Simulation summary

Within DD-r2SCAN, a nearest-neighbor As_Ga–Va_Ga pair in zinc-blende gallium arsenide (overall spin moment 1 μB when the defect charge is 0, 0 μB when it is -1) is found to have a transition level above valence band (0/-1) of 0.34 eV and a transition level below conduction band (0/-1) of 1.00 eV.

Within HSE06, interstitial H near the interface of pseudomorphic Si on Si0.75Ge0.25(001) (interface 1, 6.8 Å deep in Si, 2 bonded Si neighbours when charged +1, 1 when charged -1) (remark: one site in one model; its depth differs with its charge; this method missed its lab check) is found to have an effective correlation energy U (charge 0) of -0.24 eV.

rock salt Al0.67Sc0.33N with C on 4.17% of the anion sites and O on 4.17% of the anion sites (fully relaxed Al32Sc16C2N44O2 supercell, one special quasi-random structure) was studied in LDA (remark: the same calculation in r2SCAN+rVV10 missed its lab check), where its energy relative to the wurtzite phase equals 20.7 meV per formula unit.

Li_Ga in beta-gallium oxide (charge +1, spin 3/2, on the Ga site with 4 O at a mean 1.84 Å, about Cs symmetry, nucleus: O with 1 Li at 1.93 Å and 2 Ga at 2.03 Å, with the most spin) was studied in HSE06 (remark: the ground state is unsure), where its principal ¹⁷O hyperfine value (smallest in size) equals 28.2 MHz, its principal ¹⁷O hyperfine value (middle in size) equals 28.3 MHz, its principal ¹⁷O hyperfine value (largest in size) equals -106 MHz and its core-polarization part of the isotropic ¹⁷O hyperfine coupling equals 38.7 MHz.

Mo(110) precovered with 14.3 Al per nm², with adsorbed Mo(N(CH3)2)4 (surface cell area 1.75 nm²) was studied in rev-vdW-DF2 (remark: this method missed its lab check on clean surfaces), where its adsorption energy (negative if bound) equals -1.02 eV.

bulk InSb (F-43m) in which 3.12% of the indium sites are occupied by scandium (impurity density 4.5×10²⁰ cm⁻³) (ordered doping with neutral centers, lattice parameters constrained to undoped r2SCAN+rVV10 values, excluding spin-orbit coupling) was studied in r2SCAN (remark: not checked against measurements), where its mean energy of the Sc d level in the conduction band (above the valence band edge) equals 1.43 eV, its bottom of the Sc d level in the conduction band (above the valence band edge) equals 1.23 eV, its top of the Sc d level in the conduction band (above the valence band edge) equals 1.85 eV, its filling of the Sc d level in the conduction band equals 0.0 % and its share on Sc of the Sc d level in the conduction band equals 45 %.

The reaction Si-H* + AlMe3 → Si-Me* + AlHMe2 (ligand's swap with surface hydrogen) on Si(100)-(2×1), with one H on each dimer atom (1.18 nm² cell) was studied in HSE06-D3(BJ)//r2SCAN+rVV10 (remark: its k-points omit Γ, so the gap may be too wide), where its lowest unoccupied level of the slab (after the step, with any gaseous product gone, relative to vacuum) equals -3.23 eV.

Within ωB97M-V//r2SCAN+rVV10, the reaction Zr(CF3COO)2* + 2 F* → ZrF2(CF3COO)2(g) at the added Zr atom (originally bonded to 6 F) on β-ZrF4(100) plus one ZrF4 formula unit (1.54 nm² surface cell) (remark: not checked against measurements) is found to have a desorption energy of the etch product of 3.55 eV.

Within ωB97M-V/SMD//B3LYP-D4 with no outer waters, [Cu(C3H5O3)(H2O)2] in water (distorted T-shaped, singlet, ligand bound by 1 carboxyl O, protonated at alcohol O; ligand, in any protonation state: L-lactate) is found to have a HOMO energy of -8.655 eV, a LUMO energy (may be a diffuse state) of 0.580 eV, a continuum solvation energy of -96.7 kJ/mol and a dipole moment of 11.53 D.

the aqueous oxidation of the Ge-Sn bond of Ge(OH)3-SnH3 (a cluster model of GeSn) by peracetic acid (3 further explicit waters, etchant at 1 mol/L, an alternative to the lowest path found, multistep oxidation) was studied in ωB97M-V/C-PCM//B3LYP-D4 (remark: this method missed its lab check), where its Gibbs energy barrier at 25 °C (largest rise from the reactants or any minimum reached first) equals 89.4 kJ/mol.

Within HSE06 (partly with r2SCAN force constants) + T-matrix and Boltzmann transport, interstitial H in rutile GeO2 (P42/mnm) (charge +1, no free-carrier scattering, 1e20 defects/cm³, 300 K, relaxation-time approximation) (remark: the same calculation in r2SCAN missed its lab check on dopants that give free carriers; the defect's scattering is probably a little low) is found to have a phonon frequency (below which 50% of the heat is carried) of 3.9 THz and a phonon mean free path (below which 50% of the heat is carried) of 71 nm.

Within LAK on r2SCAN geometries, an O atom (bonded to 1 In, 1 Ga and 2 Zn; 3.87 Å from the defect) at interstitial H (charge +1; as a hydroxyl; nearest metals Ga at 2.5 Å, In at 2.6 Å, In at 2.8 Å, In at 3.1 Å and In at 3.3 Å) in amorphous In-Ga-Zn oxide (In:Ga:Zn = 3:2:1) (remark: such values missed their lab check; a learned potential made the glass) is found to have a quadrupole coupling C_Q of ¹⁷O of -2.37 MHz.

bulk AlP (F-43m) in which 1.56% of the phosphorus sites are occupied by selenium (impurity density 3.8×10²⁰ cm⁻³) (neutral dopants in a periodic supercell, undoped r2SCAN lattice parameters, without SOC) was studied in HSE06 on r2SCAN geometries (remark: not checked against measurements), where its shift on doping of the lowest level into which the conduction band edge splits equals -0.121 eV, its spectral weight of the lowest level into which the conduction band edge splits equals 33 %, its shift on doping of the second-lowest level into which the conduction band edge splits equals -0.010 eV and its spectral weight of the second-lowest level into which the conduction band edge splits equals 67 %.

the surface reaction HCOOH(ads) → CHOH(ads) + O(ads) on Cp-covered Ru(0001) (1.3 Cp nm⁻²) (surface cell area 1.59 nm²) was studied in RPBE//rev-vdW-DF2 (remark: any barrier to entering the layer is left out), where its energy of the transition state relative to the gas-phase reactant equals 0.90 eV.

the reaction SiI3OCH3* → SiI2OCH3* + I* on Si-terminated NbSi2(10-12) was studied in rev-vdW-DF2 (remark: this method missed its lab check; further bonds break past the saddle), where its activation barrier from the adsorbed reactant equals 0.07 eV and its energy of the transition state relative to the gas-phase reactant equals -0.74 eV.

Within harmonic transition-state theory on rev-vdW-DF2, the reaction TaCp(NH)(CO)2* → TaCp(CO)2* + NH* on N-terminated ε-TaN(10-11) (remark: this method missed its lab check on barriers; the barrier may be far too high, as the path may not begin at the reactant's lowest pose; only an estimate, as no saddle converged) is found to have a log10 of the forward rate constant in s⁻¹ (200 °C) of 6.0, a log10 of the forward rate constant in s⁻¹ (300 °C) of 7.2 and a log10 of the forward rate constant in s⁻¹ (400 °C) of 8.1.

Within HSE06, In on Hf's site near the interface of amorphous HfO2 on amorphous In3GaZn2O8 (1.2 Å into the amorphous HfO2 from interface 1, at a site bonded to 6 O) (remark: one site in one model; one charge is only metastable; the glass itself may hold the carrier; this method missed its lab check) is found to have a transition level above valence band of amorphous In3GaZn2O8 (0/-1) of -0.26 eV, a transition level below conduction band of amorphous In3GaZn2O8 (0/-1) of 2.52 eV, a transition level above valence band of amorphous HfO2 (0/-1) of 0.17 eV and a transition level below conduction band of amorphous HfO2 (0/-1) of 5.39 eV.

Within r2SCAN+rVV10 on rev-vdW-DF2 geometries, an ordered monolayer of the phosphonic acid C8H19O3P (R-PO(OH)2 → RPO3H* + H*, R = octyl, H* on a surface anion) on bare GaN(10-10) (2.43 molecules per nm², 2 per cell) (remark: this kind of calculation missed its lab check; such changes were mostly too negative; protons moved, so the layer isn't quite the equation's product) is found to have a change in work function on coating (the step in the vacuum level, with no band bending) of 0.84 eV.

Within r2SCAN ΔSCF on r2SCAN+rVV10 geometries, a surface Zr atom (bonded to 7 O, and to F of the adsorbate; 1.6 Å below the adsorbate-free surface's top heavy atom) beside intact adsorbed WF6 on hydroxylated monoclinic ZrO2 (-111) facet with 4.5 μ-OH groups per nm² (coverage = 0.75/nm2) (remark: its lab check passed, but had no case like this; its calibration, in a metal, may not carry over; a bond of the surface opens; less sure for a transition metal in a compound) is found to have a core-level Zr 3d5/2 binding energy (from the vacuum level of the adsorbate-free surface, calibrated to one measured line) of 186.57 eV.

Within PBEsol on r2SCAN geometries, Bi_Nb in hexagonal NbN (niobium nitride) (P-6m2) (chemical potentials bounded by the elemental phases or spontaneous vacancy formation, competing compounds not considered) (remark: not checked against measurements) is found to have a solution energy (Nb-rich, Bi from bulk Bi) of 6.55 eV and a solution energy (N-rich, Bi from bulk Bi) of 3.89 eV.

the elementary step CH3CCH* + * → CH3CC* + H* on W(110) was studied in optB88-vdW//rev-vdW-DF2 (remark: the same calculation in rev-vdW-DF2 missed its lab check), where its activation barrier from the adsorbed reactant equals 1.15 eV and its energy of the transition state relative to the gas-phase reactant equals -3.08 eV.

Within r2SCAN, an O atom (bonded to 2 Ga and 1 Zn; 3.36 Å from the defect) at an O vacancy (charge 0; the missing O was bonded to 1 Ga and 3 Zn; nearest metals Ga at 1.4 Å, Zn at 2.0 Å, Zn at 2.4 Å, Zn at 2.5 Å and Ga at 3.4 Å) in gallium zinc oxide (amorphous, 1 Ga per 2 Zn) (remark: not checked against measurements; a learned potential made the glass; includes a lasting rearrangement of the glass; with the core hole its sign may differ) is found to have an initial-state O 1s binding-energy shift (relative to its element's mean in the defect-free film) of -0.67 eV and an initial-state O 1s binding-energy shift (relative to the same atom without the defect) of -0.59 eV.

Within rev-vdW-DF2, the band of the symmetric Si-O stretch of OH bonded to Si (one mode per cell) at the reacting site after the step O-H* + SiMe3Cl → O-SiMe3* + HCl on amorphous SiO2 with 4.1 OH per nm² (1.5 nm² cell) (remark: such values missed their lab check in r2SCAN+rVV10; one small patch, and a learned potential made the glass; the product may have lower forms) is found to have a harmonic wavenumber of 880 cm-1.

Within r2SCAN+rVV10 on r2SCAN geometries, an extra Pd atom in hydrogenated amorphous silicon carbonitride (SiCN:H) with 39% H (charge 0, mean over cells' lowest sites) (remark: not checked against measurements; the glass is a bond-switching model) is found to have a solution energy (against bulk Pd) of 0.84 eV and a solution energy (against a free Pd atom) of -3.60 eV.